Within HSE, Zr₂Hf₃CN₄ (110) (space group No. 139) (4.5-Å-thick slab) (remark: doubtful: it includes the strain energy of another functional's geometry) is found to have a surface energy of 1.70 J m⁻². Within vdW-DF-C09, Se substituting for N in Y2CN2O2 (space group P-3m1) (1 in 18) is found to have a cell spin magnetic moment of 1 μ_B and a maximum local spin moment of 0.452 μ_B. Pd₂CoRhAs₂ (space group No. 115) was studied in r²SCAN, where its DOS near EF (about ±0.4 eV) equals 0.243 states/eV per atom. A sheet of Zr2TiPdTe8 was studied in HSE, where its ionization potential (IP) equals 4.85 eV.